HSE06 ΔSCF on r2SCAN geometries gives an In atom (neighbours O at 2.01, 2.02, 2.11 and 2.12 Å; nearest metal Ga at 3.24 Å; 2.64 Å from the defect) at interstitial H (charge +1; as a hydroxyl; nearest metals Zn at 2.4 Å, In at 2.6 Å, In at 2.9 Å, In at 3.1 Å and Ga at 3.2 Å) in amorphous InGaZnO₄ with a low mass density of 5.24 g cm⁻³ (remark: not checked against measurements; a learned potential made the glass; without the cell's charged background, about 0.2 eV higher per unit of positive charge) an indium 3d core-level binding energy minus its mean value in the film without defects of 0.76 eV.